Simulation summary

formula & space group & system & method & remark & result \\
\hline
CuFeSeTe & Pmm2, #25 & - & DFT (LDA) & doubtful & density of states within about 0.4 eV of the Fermi energy 0.424 states/eV per atom \\
SnReS$_4$ & P2/m, #10 & at 4 GPa & r2SCAN+rVV10 & - & distance from tin to the furthest atom in its first coordination sphere 2.572 angstrom; volumetric change -7.625 % \\
BaHg & Pm-3m & +2% biaxial strain in the (001) plane & PET-OMat-S (machine-learned potential) & - & E$_{strained}$ − E$_{unstrained}$ 4.200 meV/atom; mean biaxial stress (tension positive) 0.864 GPa \\
TaNb$_2$B$_2$ & P4/mbm, #127 & +4.5% biaxial strain in the (001) plane, other dimensions held & DFT-r2SCAN & - & density of states within about 0.2 eV of the Fermi energy 0.317 states/eV per atom; E$_{strained}$ − E$_{unstrained}$ 91.86 meV/atom; mean biaxial stress (tension positive) 23.36 GPa \\
Zn$_2$SnSiO$_6$ & R3, #146 & - & DFT-r2SCAN & - & lattice parameter a 5.069 angstrom; c-axis lattice parameter 13.26 angstrom; density 6.306 g/cc; ⟨d$_{NN}$⟩ 1.863 angstrom; minimum distance from Sn to its nearest neighbors 2.035 angstrom; distance from tin to the furthest atom in its first coordination sphere 2.106 angstrom \\
filled skutterudite LaOs$_4$P$_{12}$ & - & - & AM05 & - & density of states within about 0.4 eV of the Fermi energy 0.239 states/eV per atom \\
HgGeO3 & R32 & - & DFT-r2SCAN & doubtful & density of states within about 0.2 eV of the Fermi energy 0.014 states/eV per atom \\
V2CO & R-3m & - & WC & doubtful: it includes the strain energy of another functional's geometry & ΔH$_f$ -1.26 eV/atom \\
RbLaSn$_2$O$_6$ & P4/mmm, #123 & - & MACE-MPA-0 (machine-learned potential) & - & elastic stiffness constant C$_{44}$ 77.31 GPa; Hill-averaged Poisson ratio 0.253; longitudinal wave speed c$_L$ in a polycrystal 6.182 km/s; aggregate shear-wave velocity V$_S$ 3.555 km/s; Debye temperature Θ$_D$ from the average sound velocity 487.9 K \\
Co$_4$NiSi$_{10}$ & Immm, #71 & +0.8% biaxial strain in the (001) plane & MACE-MPA-0 (machine-learned potential) & - & cell volume per atom 13.2 A^3/atom \\
hcp Ru & P63/mmc & - & DFT-PBEsol & without LO-TO splitting & highest-frequency Γ mode without LO–TO splitting 268 cm^-1 \\
CsTlPb2F6 & R3 & - & DFT-PBE & - & ΔH$_f$ -2.32 eV/atom \\
PtNiSi2 & Pmc21 & +3.6% uniaxial strain along [010] & DFT-PBEsol & - & cell volume per atom 13.5 A^3/atom \\
Ti$_2$Ni$_2$GeSi$_3$ & Pm, #6 & - & DFT (LDA) & - & lowest q = 0 optical phonon frequency ν$_{opt}$ (minus sign if imaginary) -43.89 cm^-1 \\
Ge7Si5 & Cm & -3.6% biaxial strain in the (001) plane & DFT-PBEsol & - & lattice parameter a 12.61 angstrom; cell length b 3.809 angstrom; c-axis lattice parameter 11.35 angstrom; density 4.348 g/cc; ⟨d$_{NN}$⟩ 2.349 angstrom; minimum distance from Ge to its nearest neighbors 2.351 angstrom \\
ZnCo2Ge & Fm-3m & - & PET-OMat-S (machine-learned potential) & - & ΔH$_f$ -0.14 eV/atom \\
ordered Al$_{0.75}$In$_{0.25}$ & Pm-3m, #221 & +1.5% biaxial strain in the (111) plane & DFT (LDA) & - & density of states within about 0.2 eV of the Fermi energy 0.441 states/eV per atom; mean biaxial stress (tension positive) 1.036 GPa \\
Eu$_4$In$_2$C & I4$_1$/amd, #141 & - & PBE+U & - & ΔH$_f$ -0.09 eV/atom \\
ordered K$_{0.5}$Na$_{0.5}$Cl & P-3m1, #164 & -0.75% biaxial strain in the (0001) plane & DFT-PBEsol & - & hole eff. mass (directional harmonic avg.) 1.449 mₑ \\
antiperovskite Co$_3$ZnN & - & - & DFT-PBE & - & cell volume per atom 10.5 A^3/atom \\
Pb2TiSnO6 & P4/mmm & - & DFT-r2SCAN & doubtful: it includes the strain energy of another functional's geometry & ΔH$_f$ -2.11 eV/atom \\
TaNb$_2$TiCo$_8$ & P3m1, #156 & - & r2SCAN+rVV10 & doubtful & theoretical bandgap energy 0.00 eV \\
InB3N2As2 & Imm2 & - & PBE+D3(BJ) & - & cell volume per atom 15.0 A^3/atom \\
montroydite (mercuric oxide) & - & +1.5% shear strain between [001] and [100] & PBEsol+D3(BJ) & doubtful & electron band mass 1.31 mₑ \\